First-principles data

| Compound | Space group | System | Method | Result |
|---|---|---|---|---|
| tetragonal TaCo₅Al₄ intermetallic | #123 | pressurized to 6 GPa | r²SCAN | mean atomic volume 11.4 Å³ per atom |
| monoclinic HfSn₃SSe₇ | #8 | +1% strain along [010], no Poisson relaxation | HSE | theoretical energy gap 0.56 eV |